We ran r2SCAN+D3(BJ) on Bi3S4 in R-3m and found that its cell length a is 4.186 Å, its c is 36.20 Å, its density ρ is 6.848 g/cm3, its mean nearest-neighbor separation is 2.781 Å and its average spacing between adjacent layers is 12.07 Å.
We ran hybrid DFT (HSE06) on a (0001) film of Ta2Nb5 (about 13 Å thick ({111} on the underlying cubic axes), with V for the outermost Ta) (remark: doubtful: the result may owe much to the strain of another method's geometry) and found that its density of electronic states g(E) within roughly 0.2 eV on either side of the Fermi level is 0.876 states/eV per atom, its spin polarization P close to the Fermi level is 5.32 % and its maximum atom-resolved spin moment is 2.114 μB.
We ran hybrid DFT (HSE06) on Si at the P position in BeGePAs in Cc (1 in 8) and found that its computed maximum bandgap in the neighbourhood of the Fermi energy is 0.846 eV and its computed occupied-unoccupied gap is 0.000 eV.
We ran HISS on a (10-10)-oriented Sc2Co3Ga surface in P6_3/mmc (12.9 Å film) and found that its density of electronic states g(E) within roughly 0.2 eV on either side of the Fermi level is 0.291 states/eV per atom, its spin polarization P close to the Fermi level is -16.14 % and its maximum atom-resolved spin moment is 1.990 μB.
When YScInN3 in P4/nmm is calculated with DFT (LDA) (remark: doubtful: it includes the strain energy of another functional's geometry), the enthalpy of formation is -1.47 eV atom⁻¹.
We ran hybrid DFT (HSE06) on a (100)-oriented Cr4Ru surface in I4/m (12.8 Å film) and found that its work function φ is 4.29 eV.
When a (001)-oriented CoPd2 surface in I4/mmm (22.2 Å film) is calculated with SOGGA, the magnetization M is 0.91 μ_B/atom.
When a (010)-oriented IrCoNiAl3 surface in Amm2 (4.1 Å film) is calculated with DFT (PBEsol), the work function φ is 4.87 eV.
When B substituting for C (site 4 of 5) in Ti3VWC5 in R3m (1 in 20) is calculated with DFT (PBEsol), the energy of substitution is -0.34 eV.
We ran HSEsol on the (010) surface of TaNb2Mo3 in Amm2 (4.8 Å film) and found that its density of electronic states g(E) within roughly 0.2 eV on either side of the Fermi level is 0.535 states/eV per atom.
We ran DFT (LDA) on a (110)-oriented Ti2MoNi surface in P4/mmm (8.7 Å film) and found that its work function φ is 4.52 eV.
When a (110)-oriented Fe2NiGa inverse Heusler alloy surface (8.0 Å film) is calculated with DFT (r2SCAN), the mean nearest-neighbor separation is 2.429 Å, the vertical distance between the film's topmost and bottommost nuclei is 6.352 Å and the shortest interatomic distance is 2.405 Å.